Simulation summary

Formula & Symmetry & Case & Functional & Remark & Result \\
\hline
GaAlSb$_{2}$ & P6$_{3}$mc & - & mBEEF & - & density of states within about 0.2 eV of the Fermi level 0.245 states/eV per atom \\
Cs$_{3}$TiF$_{6}$ & I4/mmm & - & DFT-r2SCAN & - & volume 21.9 Å³/atom \\
Ag$_{4}$In$_{4}$Se$_{5}$S$_{3}$ & P1 & ε$_{biax}$ = -2% in the (001) plane & sX-LDA & - & calculated smallest direct gap 1.185 eV \\
Ca$_{2}$ZnAsSb & Cmc2$_{1}$ & - & DFT-HSE06 & - & calculated band gap 1.02 eV \\
Ga$_{4}$BN$_{4}$As & R3m & same cell size and shape as Al$_{4}$BN$_{4}$As & r²SCAN+rVV10 & - & mean distance to the nearest neighbour 1.873 Å; mean distance from the Ga site to its first shell of neighbours 1.880 Å \\
SrRh$_{2}$O$_{6}$ & P$\bar{3}$1m & - & DFT-PBEsol & - & lattice constant a 5.198 Å; lattice constant c 5.154 Å; density 5.362 g/cm³; mean distance to the nearest neighbour 1.996 Å \\
HfTiGe$_{2}$O$_{8}$ & I$\bar{4}$ & ε$_{biax}$ = -0.8% in the (001) plane & DFT-PBEsol & - & median energy of the optical transitions 7.294 eV; energy relative to the unstrained cell 2.154 meV/atom; mean in-plane stress, positive in tension -4.113 GPa \\
Fe3CoPd2Ni6 & P4mm & +0.5% biaxial strain in the (110) plane & DFT-HSE06 & - & density of states within about 0.4 eV of the Fermi level 0.275 states/eV per atom; spin polarisation near the Fermi level -24.37 %; largest spin moment on one atom 3.567 μB \\
Y2MnZrS6 & R3 & - & DFT-r2SCAN & - & hole mass (harmonic mean over directions) 1.108 m_e; largest spin moment on one atom 4.409 μB \\
RuGe & C2/m & [001] axis strained uniaxially by +1% & PET-OMAD-S (machine-learned potential) & - & volume 14.9 Å³/atom \\
Ru3Ga & Fm-3m & - & DFT-PBEsol & - & formation energy 0.13 eV/atom \\
Cs2NaMnH6 & P-3m1 & -1.5% biaxial strain in the (0001) plane & AM05 & - & largest spin moment on one atom 1.584 μB; energy relative to the unstrained cell 0.931 meV/atom; mean in-plane stress, positive in tension -0.497 GPa \\
ZnGa$_{2}$SSe$_{3}$ & P1 & - & PBE0 & - & calculated smallest direct gap 3.312 eV \\
KBa$_{2}$BiO$_{5}$ & Immm & ε$_{biax}$ = -1% in the (010) plane & DFT-HSE06 & - & longest distance from Bi to its first shell of neighbours 2.114 Å; strain normal to the (010) plane 0.801 % \\
Ca$_{2}$Cu$_{2}$CoO$_{2}$S$_{2}$ & I4/mmm & - & DFT-r2SCAN & - & density of states within about 0.2 eV of the Fermi level 0.174 states/eV per atom; spin polarisation near the Fermi level -56.57 %; largest spin moment on one atom 1.397 μB \\
SrTa$_{2}$V$_{2}$O$_{11}$ & Cm & - & DFT-HSE06 & - & lattice constant a 9.541 Å; lattice constant b 5.546 Å; lattice constant c 9.570 Å; density 5.054 g/cm³; mean distance to the nearest neighbour 1.809 Å; β of the conventional cell 109.3 ° \\
VMoPt8 & P4/m & - & r²SCAN+rVV10 & - & density of states within about 0.2 eV of the Fermi level 1.031 states/eV per atom \\
Pd$_{4}$NiCuSn$_{2}$ & Pmmm & - & DFT-r2SCAN & - & longest distance from Ni to its first shell of neighbours 2.802 Å \\
ScPt2Au & P4/mmm & - & vdW-DF3-opt2 & - & volume 16.3 Å³/atom \\
VNiCoGa & F$\bar{4}$3m & same cell size and shape as VIrCoGa & DFT-r2SCAN & - & net magnetic moment 0.75 μB/atom \\
LiAg$_{3}$HfTe$_{4}$ & P$\bar{4}$3m & - & PET-MAD-S 1.6 (machine-learned potential) & without LO-TO splitting & highest zone-center phonon frequency 252 cm-1 \\
VCuTe$_{2}$ & P2$_{1}$/m & - & PET-OMat-S (machine-learned potential) & - & bulk modulus 48 GPa \\
HfZnGa & P6$_{3}$/mmc & - & DFT-HSE06 & - & density of states within about 0.2 eV of the Fermi level 0.267 states/eV per atom \\
In$_{2}$Pb$_{3}$S$_{3}$Te$_{3}$ & R3m & - & HSEsol & - & calculated band gap 0.00 eV \\